monoclinic Mg5 Mn1 Se6 in C2/m / r²SCAN / Mg RMS displacement per axis at 298 K: 0.106 Å / Mn RMS displacement per axis at 298 K: 0.109 Å / Se RMS displacement per axis at 298 K: 0.088 Å
Cu2InGaS4 in I-4 / r²SCAN / Cu RMS displacement per axis at 298 K: 0.124 Å / In RMS displacement per axis at 298 K: 0.099 Å / Ga RMS displacement per axis at 298 K: 0.093 Å / S RMS displacement per axis at 298 K: 0.093 Å
Ca3Zn3Te2O12 in Ia-3d / r²SCAN / Ca RMS displacement per axis at 298 K: 0.080 Å / Zn RMS displacement per axis at 298 K: 0.077 Å / Te RMS displacement per axis at 298 K: 0.057 Å / O RMS displacement per axis at 298 K: 0.080 Å
cubic Fe15 Ir1 in Pm-3m / r²SCAN / Fe RMS displacement per axis at 298 K: 0.070 Å / Ir RMS displacement per axis at 298 K: 0.060 Å
rhombohedral O3 Pb1 Ti1 in R-3 / r²SCAN+rVV10 / Pb RMS displacement per axis at 298 K: 0.103 Å / Ti RMS displacement per axis at 298 K: 0.103 Å / O RMS displacement per axis at 298 K: 0.109 Å
SrCa(CO3)2 in Pmc21 / r²SCAN / Sr RMS displacement per axis at 298 K: 0.087 Å / Ca RMS displacement per axis at 298 K: 0.093 Å / C RMS displacement per axis at 298 K: 0.087 Å / O RMS displacement per axis at 298 K: 0.112 Å
tetragonal Li2 O9 S2 V1 in I4cm / r²SCAN+U / Li RMS displacement per axis at 298 K: 0.130 Å / V RMS displacement per axis at 298 K: 0.106 Å / S RMS displacement per axis at 298 K: 0.096 Å / O RMS displacement per axis at 298 K: 0.135 Å
monoclinic ScOF / r²SCAN / Sc RMS displacement per axis at 298 K: 0.062 Å / O RMS displacement per axis at 298 K: 0.070 Å / F RMS displacement per axis at 298 K: 0.097 Å
spinel ZnSc2Se4 / r²SCAN / Zn RMS displacement per axis at 298 K: 0.105 Å / Sc RMS displacement per axis at 298 K: 0.097 Å / Se RMS displacement per axis at 298 K: 0.092 Å
orthorhombic La1 Zn2 in Imma / r²SCAN / La RMS displacement per axis at 298 K: 0.111 Å / Zn RMS displacement per axis at 298 K: 0.112 Å
takedaite (Ca3(BO3)2) / r²SCAN / Ca RMS displacement per axis at 298 K: 0.088 Å / B RMS displacement per axis at 298 K: 0.084 Å / O RMS displacement per axis at 298 K: 0.100 Å
Mn2FeGe5 in P-4n2 / r²SCAN / Mn RMS displacement per axis at 298 K: 0.071 Å / Fe RMS displacement per axis at 298 K: 0.070 Å / Ge RMS displacement per axis at 298 K: 0.088 Å
Ta4N5 in I4/m / r²SCAN / Ta RMS displacement per axis at 298 K: 0.054 Å / N RMS displacement per axis at 298 K: 0.061 Å
orthorhombic Mg1 Pt1 Si1 in Pnma / r²SCAN / Mg RMS displacement per axis at 298 K: 0.100 Å / Pt RMS displacement per axis at 298 K: 0.090 Å / Si RMS displacement per axis at 298 K: 0.086 Å
hexagonal Ag1 Ge1 Sc1 in P-62m / r²SCAN / Sc RMS displacement per axis at 298 K: 0.082 Å / Ag RMS displacement per axis at 298 K: 0.091 Å / Ge RMS displacement per axis at 298 K: 0.079 Å
trigonal O6 Ru2 Sr1 in P-31m / r²SCAN / Sr RMS displacement per axis at 298 K: 0.091 Å / Ru RMS displacement per axis at 298 K: 0.071 Å / O RMS displacement per axis at 298 K: 0.093 Å
hexagonal N2 S1 Zr2 in P6_3/mmc / r²SCAN / Zr RMS displacement per axis at 298 K: 0.057 Å / N RMS displacement per axis at 298 K: 0.066 Å / S RMS displacement per axis at 298 K: 0.070 Å
hexagonal La3 Sb5 Ti1 in P6_3/mcm / r²SCAN+rVV10 / La RMS displacement per axis at 298 K: 0.090 Å / Ti RMS displacement per axis at 298 K: 0.089 Å / Sb RMS displacement per axis at 298 K: 0.088 Å
orthorhombic Mg3 N4 W1 in Pmn2_1 / r²SCAN / Mg RMS displacement per axis at 298 K: 0.076 Å / W RMS displacement per axis at 298 K: 0.056 Å / N RMS displacement per axis at 298 K: 0.074 Å
orthorhombic As1 Ho1 S1 in Pnma / r²SCAN / Ho RMS displacement per axis at 298 K: 0.073 Å / As RMS displacement per axis at 298 K: 0.077 Å / S RMS displacement per axis at 298 K: 0.074 Å
beta-BaB4O7 / r²SCAN / Ba RMS displacement per axis at 298 K: 0.070 Å / B RMS displacement per axis at 298 K: 0.059 Å / O RMS displacement per axis at 298 K: 0.064 Å
monoclinic I2 Te2 Th1 in C2/m / r²SCAN+rVV10 / Th RMS displacement per axis at 298 K: 0.118 Å / Te RMS displacement per axis at 298 K: 0.151 Å / I RMS displacement per axis at 298 K: 0.147 Å
hexagonal O8 Sn3 Sr2 in P6_3mc / r²SCAN / Sr RMS displacement per axis at 298 K: 0.089 Å / Sn RMS displacement per axis at 298 K: 0.074 Å / O RMS displacement per axis at 298 K: 0.092 Å
Ca2ScOsO6 in P21/c / r²SCAN / Ca RMS displacement per axis at 298 K: 0.082 Å / Sc RMS displacement per axis at 298 K: 0.061 Å / Os RMS displacement per axis at 298 K: 0.049 Å / O RMS displacement per axis at 298 K: 0.079 Å
orthorhombic Al1 Na3 P2 in Ibam / r²SCAN / Na RMS displacement per axis at 298 K: 0.167 Å / Al RMS displacement per axis at 298 K: 0.100 Å / P RMS displacement per axis at 298 K: 0.107 Å
YBiFe2O6 in R3 / r²SCAN+U / Y RMS displacement per axis at 298 K: 0.077 Å / Bi RMS displacement per axis at 298 K: 0.077 Å / Fe RMS displacement per axis at 298 K: 0.069 Å / O RMS displacement per axis at 298 K: 0.084 Å
rhombohedral Co6 Nb7 in R-3m / r²SCAN / Nb RMS displacement per axis at 298 K: 0.069 Å / Co RMS displacement per axis at 298 K: 0.069 Å
Ti7TaC8 in Fm-3m / r²SCAN / Ti RMS displacement per axis at 298 K: 0.050 Å / Ta RMS displacement per axis at 298 K: 0.045 Å / C RMS displacement per axis at 298 K: 0.056 Å
trigonal Ge1 Mo1 O6 Ti1 in P-31c / r²SCAN+U / Ti RMS displacement per axis at 298 K: 0.070 Å / Ge RMS displacement per axis at 298 K: 0.060 Å / Mo RMS displacement per axis at 298 K: 0.054 Å / O RMS displacement per axis at 298 K: 0.071 Å
rhombohedral B2 Co1 Ga1 O6 in R-3 / r²SCAN+U / Co RMS displacement per axis at 298 K: 0.047 Å / Ga RMS displacement per axis at 298 K: 0.056 Å / B RMS displacement per axis at 298 K: 0.060 Å / O RMS displacement per axis at 298 K: 0.062 Å
rhombohedral Ba3 O6 Rh1 Sr1 in R-3c / r²SCAN / Ba RMS displacement per axis at 298 K: 0.083 Å / Sr RMS displacement per axis at 298 K: 0.079 Å / Rh RMS displacement per axis at 298 K: 0.062 Å / O RMS displacement per axis at 298 K: 0.089 Å
hexagonal Mn1 P1 Rh1 in P-62m / r²SCAN / Mn RMS displacement per axis at 298 K: 0.083 Å / Rh RMS displacement per axis at 298 K: 0.072 Å / P RMS displacement per axis at 298 K: 0.071 Å